First-principles data

When CsTaS3 (cesium tantalum sulfide) in P212121 is calculated with r2SCAN+rVV10, the modulus of rigidity (G) is 12 GPa and the Young's modulus E is 30 GPa.
When ReIrSi2 (rhenium iridium silicide) in P21 is calculated with r2SCAN+rVV10, the modulus of rigidity (G) is 84 GPa and the Young's modulus E is 224 GPa.
When BaB2O3F2 in P21 is calculated with DFT-r2SCAN, the modulus of rigidity (G) is 61 GPa and the Young's modulus E is 151 GPa.
We ran r2SCAN+rVV10 on TlCoPt3O8 (thallium cobalt platinum oxide) in R-3m and found that its modulus of rigidity (G) is 31 GPa and its Young's modulus E is 79 GPa.
We ran r2SCAN+rVV10 on SiC2F5 in P-1 and found that its modulus of rigidity (G) is 18 GPa and its Young's modulus E is 44 GPa.
When NaTlPbO2 (sodium thallium lead oxide) in C2/m is calculated with r2SCAN+rVV10, the modulus of rigidity (G) is 20 GPa and the Young's modulus E is 50 GPa.
We ran DFT-r2SCAN on intermetallic La2Ir2Zn in Immm and found that its modulus of rigidity (G) is 23 GPa and its Young's modulus E is 66 GPa.
We ran DFT-PBE on CoNiB2 (cobalt nickel boride) in I41md and found that its modulus of rigidity (G) is 136 GPa and its Young's modulus E is 351 GPa.
When ZrNiAl in P-62m is calculated with DFT-PBE, the modulus of rigidity (G) is 70 GPa and the Young's modulus E is 180 GPa.
We ran DFT-r2SCAN on BaAl2O7B2 in Cm and found that its modulus of rigidity (G) is 23 GPa and its Young's modulus E is 60 GPa.
We ran DFT-r2SCAN on scheelite SrWO4 in I41/a and found that its modulus of rigidity (G) is 36 GPa and its Young's modulus E is 92 GPa.
We ran r2SCAN+rVV10 on SrCuScS3 (strontium copper scandium sulfide) in Cmcm and found that its modulus of rigidity (G) is 38 GPa and its Young's modulus E is 97 GPa.